Calculated properties

When La1 Mn10 Si2 (C2, #5) is calculated with r2SCAN meta-GGA, the formation energy is -0.15 eV/atom.
We ran r2SCAN+rVV10 shifted to the HSE06 gap on PbCl2-type EuCl₂ and found that its refractive index at long wavelengths is 1.86, its electronic permittivity is 3.44, its refractive index at 589 nm is 1.89, its birefringence at long wavelengths is 0.005, its birefringence at 589 nm is 0.004 and its Abbe number is 28.
When K2Na3I5 (C2/m) is calculated with r2SCAN+rVV10, the energy above hull is 33 meV/atom, the cohesive energy is 2.78 eV/atom, the density is 3.44 g/cm³ and the formation energy with spin-orbit coupling is -1.513 eV/atom.
We ran r2SCAN meta-GGA on Ba2AuZn (Amm2) and found that its states at the Fermi level per eV per atom of its element (Ba 5d) is 1.09, its states at the Fermi level per eV per atom of its element (Au 5d) is 0.042 and its states at the Fermi level per eV per atom of its element (Zn 3d) is 0.006.